DFT results

We ran PBEsol on Au₂InSb (No. 187) and found that its electronic density of states near the Fermi level (within about 0.2 eV) is 0.335 states/eV per atom and its avg. Fermi velocity vF is 9.639 10⁵ m/s.

We ran PBEsol on a film, in (001) orientation, of Al₄MoTi (about 12 Å thick ({001} on the underlying tetragonal axes), with Cu for the outermost Ti) and found that its electronic density of states near the Fermi level (within about 0.2 eV) is 0.804 states/eV per atom.

When a (001)-oriented Al₂Zn₄Sc₃ surface (No. 12) (7.3 Å film) is calculated with HSE06, the electronic density of states near the Fermi level (within about 0.2 eV) is 0.480 states/eV per atom.

We ran HISS on a (101̄0)-oriented Sn₂In₃RhSc₃ surface (No. 189) (12.7 Å film) and found that its electronic density of states near the Fermi level (within about 0.2 eV) is 0.336 states/eV per atom.

We ran LDA on a (110)-oriented Ge₅Te₆ surface (No. 12) (5.8 Å film) (remark: doubtful: the cells may differ in a second way, such as a distortion that only some of them made, so their differences needn't come from the stated change) and found that its electronic density of states near the Fermi level (within about 0.2 eV) is 0.465 states/eV per atom.

When a (110)-oriented Cu₃NiCo surface (No. 107) (7.0 Å film) is calculated with PBEsol, the electronic density of states near the Fermi level (within about 0.2 eV) is 0.833 states/eV per atom, the spin polarisation of the electronic states near the Fermi level is -58.56 % and the maximum spin magnetic moment on a single atom is 1.848 μB.

We ran r2SCAN on the (010) surface of FeCo6Ga5 (Cmmm) (6.0 Å film) and found that its electronic density of states near the Fermi level (within about 0.2 eV) is 0.691 states/eV per atom, its spin polarisation of the electronic states near the Fermi level is -50.70 % and its maximum spin magnetic moment on a single atom is 2.829 μB.

We ran PBEsol on a (110)-oriented Heusler InAu₂Ho surface (9.8 Å film) and found that its electronic density of states near the Fermi level (within about 0.2 eV) is 1.422 states/eV per atom, its spin polarisation of the electronic states near the Fermi level is -60.66 % and its maximum spin magnetic moment on a single atom is 3.569 μB.

When AuCu3-type Tl₃Tb is calculated with LDA (remark: not the ground state), the electronic density of states near the Fermi level (within about 0.2 eV) is 3.114 states/eV per atom, the avg. Fermi velocity vF is 1.234 10⁵ m/s, the spin polarisation of the electronic states near the Fermi level is -84.56 % and the maximum spin magnetic moment on a single atom is 5.755 μB.

When a (001)-oriented Pt₈W surface (No. 139) (7.8 Å film) is calculated with r2SCAN, the electronic density of states near the Fermi level (within about 0.2 eV) is 1.106 states/eV per atom.

When Zr2NbIn (P4/mmm) is calculated with optB86b-vdW, the electronic density of states near the Fermi level (within about 0.2 eV) is 1.027 states/eV per atom and the avg. Fermi velocity vF is 3.401 10⁵ m/s.

When a (101̄0)-oriented Sn₃Cu₂Au surface (No. 164) (3.6 Å film) is calculated with HSE12s, the electronic density of states near the Fermi level (within about 0.2 eV) is 0.427 states/eV per atom.

When a (100)-oriented AlCo₂ surface (No. 65) (8.0 Å film) is calculated with optB88-vdW, the electronic density of states near the Fermi level (within about 0.2 eV) is 1.094 states/eV per atom, the spin polarisation of the electronic states near the Fermi level is -54.84 % and the maximum spin magnetic moment on a single atom is 1.698 μB.

When Y₂MgS₃ (No. 139) is calculated with PBEsol, the electronic density of states near the Fermi level (within about 0.2 eV) is 0.266 states/eV per atom, the Hill-averaged shear modulus GH is 57.15 GPa, the modulus of elasticity (Hill average) is 142.4 GPa, the second-order elastic constant C11 is 173.2 GPa, the second-order elastic constant C12 is 86.63 GPa and the second-order elastic constant C13 is 31.70 GPa.

We ran PBEsol+SOC on a (001)-oriented AlNi₈ surface (No. 139) (3.5 Å film) and found that its electronic density of states near the Fermi level (within about 0.2 eV) is 1.686 states/eV per atom, its maximum spin magnetic moment on a single atom is 0.542 μB and its max. abs. orbital moment on a single atom is 0.047 μB.

We ran SOGGA on a film, in (112̄0) orientation, of RbTeF₆ (about 8 Å thick (on the ordered crystal's own axes)) (remark: doubtful: the average over energy may be far from the value at the Fermi level itself, and can even change the other way) and found that its electronic density of states near the Fermi level (within about 0.2 eV) is 0.634 states/eV per atom.

We ran r2SCAN on a (001)-oriented PtV₁₁ surface (No. 71) (18.7 Å film) and found that its electronic density of states near the Fermi level (within about 0.2 eV) is 1.097 states/eV per atom.

We ran PBEsol on InPt₂Ba (No. 194) (remark: doubtful) and found that its electronic density of states near the Fermi level (within about 0.2 eV) is 0.406 states/eV per atom.

We ran vdW-DF2 on MoW₂TaN₄ (No. 187) and found that its electronic density of states near the Fermi level (within about 0.2 eV) is 0.341 states/eV per atom.

We ran r2SCAN on a film, in (110) orientation, of GaZn₂Au (about 7 Å thick) and found that its electronic density of states near the Fermi level (within about 0.2 eV) is 0.287 states/eV per atom.

When a film, in (112̄0) orientation, of Cu₂RhBa (about 8 Å thick (on the ordered crystal's own axes), with Ni for the outermost Cu) is calculated with r2SCAN, the electronic density of states near the Fermi level (within about 0.2 eV) is 0.771 states/eV per atom, the spin polarisation of the electronic states near the Fermi level is -46.87 % and the maximum spin magnetic moment on a single atom is 0.668 μB.

When a (112̄0)-oriented MoW₂Ta₃ surface (No. 156) (6.8 Å film) is calculated with PBEsol (remark: doubtful), the electronic density of states near the Fermi level (within about 0.2 eV) is 0.980 states/eV per atom.

When the (110) surface of Y2IrNi (Fm-3m) (9.5 Å film) is calculated with PBEsol, the electronic density of states near the Fermi level (within about 0.2 eV) is 0.607 states/eV per atom.

We ran SG4 on AlZnCa₆ (No. 139) and found that its electronic density of states near the Fermi level (within about 0.2 eV) is 0.829 states/eV per atom.

We ran r2SCAN on the (100) surface of W2CoPt (I4/mmm) (5.6 Å film) (remark: doubtful) and found that its electronic density of states near the Fermi level (within about 0.2 eV) is 1.047 states/eV per atom.

We ran optB88-vdW on a (110)-oriented MoNb₂Ti surface (No. 225) (11.3 Å film) (remark: doubtful) and found that its electronic density of states near the Fermi level (within about 0.2 eV) is 1.461 states/eV per atom.

We ran PBEsol on a (112̄0)-oriented Hf₃C₂ surface (No. 166) (6.5 Å film) and found that its electronic density of states near the Fermi level (within about 0.2 eV) is 0.737 states/eV per atom.

We ran r2SCAN on a (112̄0)-oriented Cu₃NiSr₂Si₂ surface (No. 156) (10.2 Å film) and found that its electronic density of states near the Fermi level (within about 0.2 eV) is 0.444 states/eV per atom.

We ran HISS on an ultrathin sheet of Mo₂TaS₃Se₃ (No. 8) (1 layer) and found that its electronic density of states near the Fermi level (within about 0.2 eV) is 0.222 states/eV per atom.

We ran TASK on a film, in (110) orientation, of CV₂ (about 7 Å thick, with Ti for the outermost V) and found that its electronic density of states near the Fermi level (within about 0.2 eV) is 0.741 states/eV per atom.

When AlNiHf (No. 189) is calculated with r2SCAN, the electronic density of states near the Fermi level (within about 0.2 eV) is 0.364 states/eV per atom.

We ran PBEsol on a (101)-oriented Ga₃Zr₅ surface (No. 140) (4.8 Å film) and found that its electronic density of states near the Fermi level (within about 0.2 eV) is 1.079 states/eV per atom.